Simulation summary

Compound	Case	Theory	Remark	Result
hydroxylated monoclinic HfO2 (-111) facet with 2.3 terminal OH and 2.3 μ-OH groups per nm²	F atom (in F4HMoO; bonded to Mo, and to Hf of the surface; one of 2 alike) of the adsorbed product of the step O-MoF5* + H2O → O-MoF4(OH)* + HF (earlier: MoF6 binds at O-H and loses F as HF), coverage 0.76 per nm²	PBEsol ΔSCF on r2SCAN+rVV10 geometries	not checked against measurements; the product may have lower forms	ΔBE(F 1s) vs. F bonded to Mo in MoF6(g) -2.99 eV
Al2O3(0001) (α phase, clean surface)	F atom (bonded to C; F-C 1.33 Å; one of 3 alike) of intact adsorbed hexafluorobutadiene, coverage 0.73 per nm²	HSE06 ΔSCF on r2SCAN+rVV10 geometries	not checked against measurements	F 1s XPS chemical shift with respect to the F atom of gas-phase C4F6 that is bound to C and lies 1.31 Å from its non-hydrogen neighbour -2.57 eV
α-cristobalite SiO2(101) with 2.4 OSiMe3 and 2.4 OH per nm²	F atom (bonded to Hf; one of 4 alike) of intact adsorbed HfF4, coverage 0.61 per nm²	r2SCAN ΔSCF on r2SCAN+rVV10 geometries	not checked against measurements; one of several forms of this termination	ΔBE(F 1s) vs. F bonded to Hf in HfF4(g) -2.43 eV; F 1s XPS shift due to initial-state effects, relative to Hf-bound F in HfF4 vapor -1.28 eV; screening term in ΔE_B(F 1s) relative to Hf-bound F in HfF4(g) -1.15 eV